Within r2SCAN, LaRh2GeSi (#107) is found to have a wavelength at the reflectance minimum of 530 nm and a R at the reflectance dip of 41 %.

Ca2MgZn6 (#164) was studied in r2SCAN, where its elastic modulus c11 equals 76.4 GPa, its elastic modulus c12 equals 33.1 GPa, its elastic modulus c13 equals 43.7 GPa, its elastic modulus c33 equals 81.2 GPa, its elastic modulus c44 equals 24.1 GPa and its elastic modulus c14 equals 16.1 GPa.